Simulation summary

When the Mo adatom on Si-terminated C11b MoSi2(112) (top atoms shifted to the lowest form found in the cut's own cell) is calculated with RPBE + transition-state theory with r²SCAN vibrations (remark: the same calculation in r2SCAN missed its lab check on pure metals' adatoms; a lower path may exist; may depend on the cell's size; uses lower magnetic states in which it wasn't relaxed; this form of the face wouldn't be stable in equilibrium), the log10 of the in-plane defect diffusivity perpendicular to [11-1] in cm²/s at 300 °C is -14.1.